Calculated properties

PET-MAD-S 1.6 (machine-learned potential) predicts that Sn_Hf (site 2 of 2) in monoclinic Hf2ZrTaSe8 (P2/m, monoclinic) (sublattice concentration 1/4) (remark: doubtful: it includes the strain energy of another functional's geometry) has a substitution energy of 3.56 eV.
r2SCAN gives Ga_In in trigonal YScInN3 (P3m1, trigonal) (sublattice concentration 1/4) a substitution energy of 0.09 eV.
PBE gives Mn_Fe in monoclinic FeCoNi2B4 (Pm, monoclinic) (sublattice concentration 1/4) (remark: doubtful: it includes the strain energy of another functional's geometry) a substitution energy of -0.07 eV.
PBE+D3(BJ) predicts that Al_Pt (next to 6 Se) in trigonal PtSSe (P3m1, trigonal) (sublattice concentration 1/8) has a substitution energy of -0.90 eV.
LDA predicts that Cl_C in ζ-Fe2N-type W2C (sublattice concentration 1/8) (remark: doubtful: it includes the strain energy of another functional's geometry) has a substitution energy of 4.60 eV.
PET-OMAD-S (machine-learned potential) gives B_C in tetragonal Ti2HfCN2 (I4/mmm, tetragonal) (sublattice concentration 1/5) a substitution energy of 1.28 eV.
LDA predicts that Br_S (next to 3 Sn) in trigonal ZrSnS2Se2 (P3m1, trigonal) (sublattice concentration 1/8) (remark: doubtful: it includes the strain energy of another functional's geometry) has a substitution energy of -0.37 eV.
PBEsol predicts that As_Si in monoclinic Y2AlSi2 (C2/m, monoclinic) (sublattice concentration 1/14) (remark: doubtful: it includes the strain energy of another functional's geometry) has a substitution energy of -0.70 eV.
MACE-MPA-0 (machine-learned potential) gives Zr_W in trigonal Hf2Nb3WN6 (P3m1, trigonal) (sublattice concentration 1/4) a substitution energy of -3.81 eV.
r2SCAN gives P_S (site 1 of 5) in trigonal Nb2W2S5Se3 (P3m1, trigonal) (sublattice concentration 1/15) (remark: doubtful: it includes the strain energy of another functional's geometry) a substitution energy of 1.99 eV.
PBE gives Mg_Cu in stannite CuZn2GaSe4 (sublattice concentration 1/4) (remark: doubtful: it includes the strain energy of another functional's geometry) a substitution energy of -0.75 eV.
LDA gives Sb_Sn in trigonal SnGe4C (P3m1, trigonal) (sublattice concentration 1/4) a substitution energy of 0.24 eV.